Calculated properties

Compound & Symmetry & Case & Method & Remark & Result \\
\hline
amorphous In-Ga mixed oxide with a molar In-to-Ga ratio of 1:1 & - & O atom (bonded to 2 In and 2 Ga at 1.88 to 2.23 Å), defect-free, quenched sample 2 & LAK on r²SCAN geometries & such values missed their lab check; a learned potential made the glass & ¹⁷O C_Q -1.76 MHz \\
gas-phase reaction Ni(CO)3(N2) → Ni(CO)3 + N2 & - & - & a collision-limit estimate on ωB97M(2)//PBE0-D3(BJ) & not checked against measurements & upper bound on log10(k∞/s⁻¹) at 200 °C 9.2; upper bound on log10(k∞/s⁻¹) at 300 °C 10.5; upper bound on log10(k∞/s⁻¹) at 400 °C 11.5 \\
amorphous InGaZnO4 & - & In atom (bonded to 5 O; 2.90 Å from the defect) at an O vacancy holding two H (charge +2; as one H on metal and a hydroxyl; the missing O was bonded to 1 In, 1 Ga and 1 Zn; nearest metals Zn at 1.9 Å, Ga at 2.0 Å, In at 2.5 Å, Ga at 2.7 Å and Ga at 3.1 Å) & LAK on r²SCAN geometries & such values missed their lab check, which had only other elements; a learned potential made the glass; the sign means little, as η is near 1 & QCC C_Q for In-115 -189 MHz \\
gaseous VMe⁺ & - & quartet, cation of: methylvanadium & ωB97X-D3(BJ) & a structure keeps a stray imaginary mode & charge on the V atom from Hirshfeld population analysis (HPA) 1.05 e; Hirshfeld fragment charge of the CH3 ligand -0.05 e; Hirshfeld Nα − Nβ for the V atom 3.00; Hirshfeld spin population of the methyl group 0.00 \\
diamond cubic Si & - & V_Si–F_i complex, charge -1, spin 1, about C3v symmetry, nucleus: Si with 4 Si at 2.36 to 2.37 Å, 2.36 Å from the atom with the most spin, mean of 6 alike & r²SCAN on HSE06 geometries & - & spin density integrated over the atom's Voronoi cell 0.036 electrons \\
gas-phase reaction [In(tBu)3]2 → 2 In(tBu)3 & - & - & r²SCAN-D4//PBE0-D3(BJ) & the dimer is a loose pair & enthalpy change of dissociation at 298 K 39.3 kJ mol⁻¹ \\
the aqueous cleavage of the Zr-O bond of Zr(OH)3-OZr(OH)3 (a cluster model of ZrO2) by Cl⁻ & - & 3 further explicit waters, etchant at 1 mol/L, a path on which the metal first binds the new group & B3LYP-D4/C-PCM & this method missed its lab check; the metal has fewer neighbors than in many solids, so may react far more easily than its film; the metal may hold too few waters; ωB97M-V's barriers on metals are below measured ones; forms with a further bridge, which can be much lower, were left out & ΔG(lower → upper point) at T = 25 °C using the barrier-determining pair from ωB97M-V 49.8 kJ mol⁻¹ \\
NH3-aided aqueous reaction of water with the SiGe model cluster SiH2(GeH3)-GeH3 that breaks the Si–Ge bond & - & 3 further explicit waters, etchant at 1 mol/L, direct path with no adduct & PBE0-D3(BJ)/SMD//B3LYP-D4 & this method missed its lab check; ωB97M-V's barriers for Ge and SiGe are far above those from measured etch rates & free energy of activation ΔG_act (25 °C, max. rise from reactants or any prior minimum) 74.2 kJ mol⁻¹; log10 of the pseudo-first-order Eyring rate constant per bond in s⁻¹ at 25 °C and 1 mol/L etchant -0.2 \\
NiSi2 & No. 225 & Sb_Ni & DFT (r2SCAN) & not checked against measurements & V_rel 28.6 Å3; strain derivative of the formation energy under tensile biaxial strain in the (001) plane -177 meV/%; formation energy change per unit tensile strain under [100] uniaxial stress -52 meV/% \\
vacuum-separated Hf0.5Zr0.5O2 (001) slab containing 6 cation layers and constructed from the monoclinic structure (space group P21/c) & - & Hf and Zr in alternate planes, 1×2 cell, bare & r²SCAN+rVV10 & not checked against measurements & surface energy γ (mean of both faces) 1.8 J/m^2; energy measured from that of the bulk P21/c monoclinic structure 511.1 meV per cation; energy of the uncleaved crystal above the bulk monoclinic phase (space group P21/c) 0.4 meV per cation; unsigned vacuum potential jump ΔV_vac between opposite faces 0.01 eV \\
gaseous Sb(NH2) & - & name: amidoantimony & ωB97M-V//ωB97X-D3(BJ) & not checked against measurements; a ground state's spin is unsure & vertical ionization potential 7.54 eV; adiabatic ionization potential 7.31 eV; vertical first electron affinity 0.89 eV; electron affinity E(optimized neutral) − E(optimized anion) 0.96 eV \\
the gas-phase reaction Mo(cyclo[CH2CHCHCHCHCHCH])(CO)2 + Si(OH)2(OSiH3)2 → MoH(cyclo[CH2CHCHCHCHCHCH])(OSi(OH)(OSiH3)2)(CO)2 & - & second reactant: a molecular model of a geminal silanol; surface modeled: silica & PW6B95-D3(BJ)//ωB97X-D3(BJ) & not checked against measurements & ΔH of reaction at 298 K -91.3 kJ mol⁻¹ \\
dried amorphous SiO2, with strained, exposed Si and 1.4 free OH per nm² & - & reaction O-H* + HfCl4 → O-HfCl3* + HCl (first ligand exchange), 1.45 nm² cell & rev-vdW-DF2//r²SCAN+rVV10 & r2SCAN+rVV10 missed its lab check on barriers; a higher saddle may lie on the way; a lower path may exist; one patch of a glass that a learned potential made & transition-state energy relative to the adsorbed state 0.79 eV; ΔE‡ measured from the infinitely separated reactants -0.21 eV; reverse activation barrier measured from the adsorbed final state 0.47 eV; overall activation energy, largest rise from any state to a later one, with desorption included 0.79 eV \\
rutile SnO2 & - & C_O, charge +2, atom: O with 1 C at 1.28 Å and 2 Sn at 2.14 to 2.43 Å, 1.3 Å from the defect & PBEsol ΔSCF on r²SCAN geometries & such values missed their lab check & O 1s core-level shift (CLS) referenced to the ideal bulk crystal 2.76 eV \\
a regular Si-Si bond with added NH near the interface of SiO2 on Si(001) (model 2) & - & 1.9 Å into the Si from interface 1 & DFT (r2SCAN) & one site in one model; a lower structure may be missing; not checked against measurements & passivation reaction energy (negative if exothermic) exchanging atoms with N2 molecules and H2 molecules (Fermi level at mid-gap of Si) -1.92 eV; passivation reaction energy (negative if exothermic) from NH3, releasing H2 (Fermi level at mid-gap of Si) -0.93 eV \\
intermediate of the gas-phase silylation Rh(CH2CHCHCH2)Cp + SiH4 → Rh(CH2CHCHCH2)(SiH3) + CpH & - & singlet, whose only reacting bonds are the old Rh-C and the new Rh-Si, off the path & ωB97X-D3(BJ) & - & r_Rh–C (bond cleaved in the reaction) 2.18 Å; Rh-C Mayer bond order (bond broken by the reaction) 1.88; r_H–Si (bond cleaved in the reaction) 2.16 Å; H-Si Mayer bond order (bond broken by the reaction) 0.20; Rh-Si internuclear distance for the bond formed in going from reactants to products 2.30 Å; Rh–Si Mayer BO (bond made in the reaction) 0.83 \\
bare Cu(111) slab & - & surface Cu atom (bonded to 9 Cu, and to I and Zr of the adsorbate; 0.1 Å above the adsorbate-free surface's top heavy atom; one of 2 alike) beside intact adsorbed ZrI4, coverage 1.14 per nm² & r²SCAN+rVV10 & - & shortest Cu–Cu bond length 2.51 Å; maximum bond distance r_max(Cu–Cu) 2.62 Å; distance from surface Cu to the bonded I atom of the adsorbate 2.70 Å; distance from surface Cu to the bonded Zr atom of the adsorbate 3.23 Å \\
the first transition state in the aqueous oxidation of the Ge-Ge bond of GeH(SiH3)2-GeH3 (a cluster model of SiGe) by HO2⁻ & - & 3 further explicit waters, etchant at 1 mol/L, multistep oxidation; at this point: Ge-O forms and Ge-Ge breaks & B3LYP-D4/C-PCM & - & length of the Ge–Ge bond to the leaving group 3.734 Å; unsigned wavenumber of the imaginary mode 33 1/cm \\
aqueous Si-N scission with HF2⁻ as the etching species (Si(CH2SiH3)(OH)2-NHSiH3 cluster for SiCN) & - & 3 further explicit waters, etchant at 1 mol/L, associative path & ωB97M-V/C-PCM//B3LYP-D4 & this method missed its lab check; the change with temperature is unreliable; ωB97M-V's Si-N barriers are far below those from measured etch rates & log10 of the pseudo-first-order Eyring rate constant per bond in s⁻¹ at 80 °C and 1 mol/L etchant -0.2 \\
P42/mnm phase of SnO2 containing 1.7×10²¹ tungsten atoms per cm³ in place of 6.25% of its tin atoms & - & periodic array of neutral dopants, at the undoped r2SCAN lattice & DFT (r2SCAN) & not checked against measurements; dopant states pin the Fermi level, so the carrier count is an estimate & SOC-induced change in EF − E_CBM (undoped host, rigid-band approximation, same electron concentration) -0.001 eV \\
the gas-phase dissociative ionization e⁻ + AlCl2(NHtBu) → AlCl(NHtBu)⁺ (rearranged) + Cl + 2 e⁻ & - & - & r²SCAN-D4//ωB97X-D3(BJ) & not checked against measurements & thermochemical onset at 0 K 11.59 eV \\
amorphous Al2O3 film surface with an areal OH density of 7.2/nm² & - & reaction [C5H7O2]* + Hf(NMe2)4 → NMe2* + [C5H7O2]Hf(NMe2)3* (Hf(NMe2)4 = tetrakis(dimethylamido)hafnium) at a full inhibitor layer of acetylacetone (enol) (bound by Hacac + OH* → C5H7O2* + H2O; 3.6 per nm²), less one molecule per cell,, 1.11 nm² cell, gas at 10 Pa & transition-state theory on optB88-vdW//r²SCAN+rVV10 & not checked against measurements; an unconfirmed saddle; one patch of a glass that a learned potential made; the product can fall back, so it assumes a further step that takes 1 s; the slab has a lower form; with estimated vibrations & log10(net TOF / s⁻¹) at 150 °C, without competing reactions -25.1; log10(net TOF / s⁻¹) at 250 °C, without competing reactions -22.3; log10(net TOF / s⁻¹) at 350 °C, without competing reactions -21.9 \\
CH2NH2(ads) → CH2(ads) + NH2(ads) on mixed-terminated (Al/Co) CoAl(110) & - & - & harmonic transition-state theory on RPBE//rev-vdW-DF2 & - & decadic logarithm of the forward rate coefficient in s⁻¹ at 200 °C 7.1; decadic logarithm of the forward rate coefficient in s⁻¹ at 300 °C 8.3; decadic logarithm of the forward rate coefficient in s⁻¹ at 400 °C 9.1; log10 of the reverse rate coefficient in s⁻¹ per surface site at 300 °C, for unit coverages of the reacting species 4.5 \\
conversion of surface-bound cyclo[C(CH)CHCHCHCH] to cyclo[C(C)CHCHCHCH] by O adatoms, with OH* as co-product, on Rh(111) & - & - & harmonic transition-state theory on rev-vdW-DF2 & this method missed its lab check on barriers & log10 of the forward rate coefficient in s⁻¹ per surface site at 200 °C, for unit coverages of the reactants 0.0; log10 of the forward rate coefficient in s⁻¹ per surface site at 300 °C, for unit coverages of the reactants 2.4; log10 of the forward rate coefficient in s⁻¹ per surface site at 400 °C, for unit coverages of the reactants 4.0; log10 of the reverse rate coefficient in s⁻¹ per surface site at 300 °C, for unit coverages of the reacting species 4.3 \\